First-principles data

formula & system & functional & remark & result \\
\hline
amorphous In-Ga mixed oxide with a molar In-to-Ga ratio of 1:2 & Ga atom (bonded to 5 O; 3.15 Å from the defect) at an O vacancy holding one H (charge -1; as H on metal; the missing O was bonded to 1 In and 2 Ga; nearest metals Ga at 1.6 Å, In at 1.7 Å, Ga at 2.1 Å, Ga at 3.2 Å and Ga at 3.8 Å) & r2SCAN & such values missed their lab check; a learned potential made the glass; metals trap two of the electrons, and in HSE06 such forms are almost never as stable as charge +1; the sign means little, as η is near 1 & gallium-71 quadrupolar coupling C_Q 13.3 MHz; electric field gradient asymmetry parameter 0.98 \\
amorphous indium gallium zinc oxide with an atomic ratio of In:Ga:Zn = 1:4:1 & Ga atom (bonded to 5 O; 2.46 Å from the defect) at an O vacancy (charge +2; the missing O was bonded to 1 In, 2 Ga and 1 Zn; nearest metals In at 2.4 Å, Ga at 2.5 Å, Zn at 2.7 Å, Ga at 2.8 Å and Zn at 3.2 Å) & LAK on r²SCAN geometries & such values missed their lab check; a learned potential made the glass; includes a lasting rearrangement of the glass; the sign means little, as η is near 1 & gallium-71 quadrupolar coupling C_Q 18.4 MHz \\
amorphous In-Ga mixed oxide with a molar In-to-Ga ratio of 2:1 & Ga atom (bonded to 4 O; 2.65 Å from the defect) at interstitial H (charge -1; as H on metal; nearest metals In at 1.7 Å, Ga at 2.6 Å, In at 2.8 Å, In at 3.0 Å and In at 3.4 Å) & HSE06 on r²SCAN geometries & such values missed their lab check; a learned potential made the glass; usually not the lowest form at this charge; includes a lasting rearrangement of the glass & gallium-71 quadrupolar coupling C_Q 13.5 MHz \\
amorphous Ga-Zn mixed oxide with a molar Ga-to-Zn ratio of 2:1 & Ga atom (bonded to 4 O at 1.83 to 1.89 Å) (the lower in coupling of 2 such), defect-free quenched configuration #6 & r²SCAN with semicore states & such values missed their lab check; a learned potential made the glass & gallium-71 quadrupolar coupling C_Q 10.3 MHz \\
amorphous indium gallium zinc oxide with an atomic ratio of In:Ga:Zn = 1:3:2 & Ga atom (bonded to 4 O; 3.47 Å from the defect) at an O vacancy holding one H (charge -1; as H on metal; the missing O was bonded to 2 Ga and 1 Zn; nearest metals Ga at 1.5 Å, Ga at 1.6 Å, Zn at 2.0 Å, Ga at 3.5 Å and Zn at 3.5 Å) & r2SCAN & such values missed their lab check; a learned potential made the glass; metals trap two of the electrons, and in HSE06 such forms are almost never as stable as charge +1 & gallium-71 quadrupolar coupling C_Q 16.7 MHz; electric field gradient asymmetry parameter 0.30 \\
amorphous In-Ga oxide (In:Ga = 1:5) & Ga atom (bonded to 4 O at 1.82 to 1.90 Å) (the 2nd highest in coupling of 3 such), defect-free, quenched sample 8 & r²SCAN with semicore states & such values missed their lab check; a learned potential made the glass & gallium-71 quadrupolar coupling C_Q 21.6 MHz \\
amorphous Ga-Zn mixed oxide with a molar Ga-to-Zn ratio of 5:1 & Ga atom (bonded to 5 O; 3.09 Å from the defect) at an O vacancy (charge 0; the missing O was bonded to 3 Ga; nearest metals Ga at 1.2 Å, Ga at 1.7 Å, Ga at 2.6 Å, Ga at 3.1 Å and Ga at 3.1 Å) & r2SCAN & such values missed their lab check; a learned potential made the glass; includes a lasting rearrangement of the glass & gallium-71 quadrupolar coupling C_Q 22.0 MHz; electric field gradient asymmetry parameter 0.23 \\
amorphous Ga-Zn mixed oxide with a molar Ga-to-Zn ratio of 1:1 & Ga atom (bonded to 4 O; 2.89 Å from the defect) at an O vacancy (charge +2; the missing O was bonded to 2 Ga and 1 Zn; nearest metals Zn at 1.5 Å, Ga at 2.1 Å, Ga at 2.9 Å, Zn at 3.1 Å and Ga at 3.3 Å) & LAK on r²SCAN geometries & such values missed their lab check; a learned potential made the glass; includes a lasting rearrangement of the glass & gallium-71 quadrupolar coupling C_Q -17.6 MHz \\
amorphous indium gallium zinc oxide with an atomic ratio of In:Ga:Zn = 2:3:1 & Ga atom (neighbours O at 1.86, 1.91, 1.94 and 2.26 Å; H at 1.68 Å; nearest metal Zn at 3.02 Å; 1.68 Å from the defect) at an O vacancy with one H 5.5 Å away (charge +1; as H on metal; the missing O was bonded to 1 In and 2 Ga; the metals nearest to the vacant site are Ga at 1.8 Å, Ga at 2.1 Å, In at 2.3 Å, Ga at 2.8 Å and Ga at 3.3 Å) & LAK on r²SCAN geometries & such values missed their lab check; a learned potential made the glass & gallium-71 quadrupolar coupling C_Q -24.4 MHz; electric field gradient asymmetry parameter 0.51 \\
amorphous Ga2O3 & Ga atom (bonded to 4 O; 3.80 Å from the defect) (the lower in coupling of 2 such) at interstitial H (charge +1; as a hydroxyl; nearest metals Ga at 2.4 Å, Ga at 2.4 Å, Ga at 2.5 Å, Ga at 2.5 Å and Ga at 2.6 Å) & r2SCAN & such values missed their lab check; a learned potential made the glass & gallium-71 quadrupolar coupling C_Q 13.8 MHz; electric field gradient asymmetry parameter 0.48 \\
amorphous In-Ga-Zn oxide (In:Ga:Zn = 1:2:1) & Ga atom (with a share of the trapped electrons; neighbours O at 1.84, 1.85 and 2.04 Å; nearest metal In at 2.71 Å; 2.52 Å from the defect) at interstitial H (charge -1; as a hydroxyl; nearest metals Ga at 2.4 Å, Ga at 2.5 Å, In at 3.1 Å, Ga at 3.3 Å and Ga at 3.3 Å) & HSE06 on r²SCAN geometries & such values missed their lab check; a learned potential made the glass; metals trap two of the electrons, and in HSE06 such forms are almost never as stable as charge +1; includes a lasting rearrangement of the glass & gallium-71 quadrupolar coupling C_Q 28.1 MHz; electric field gradient asymmetry parameter 0.55 \\
amorphous Ga-Zn oxide (Ga:Zn = 1:2) & Ga atom (bonded to 4 O; to 5 O without the defect; 3.92 Å from the defect) at an O vacancy (charge +2; the missing O was bonded to 1 Ga and 2 Zn; nearest metals Zn at 1.9 Å, Ga at 2.2 Å, Zn at 2.6 Å, Ga at 3.2 Å and Ga at 3.9 Å) & HSE06 on r²SCAN geometries & such values missed their lab check; a learned potential made the glass; includes a lasting rearrangement of the glass & gallium-71 quadrupolar coupling C_Q 23.6 MHz \\